Computed values

Formula; Symmetry; Case; Method; Calculated lowest direct bandgap [eV]
MoS2; -; sheet, +0.8% biaxial strain in its plane; hybrid DFT (HSE06); 2.204
Sc5GaN6; P2/m; -; GW (G0W0 from PBE); 1.188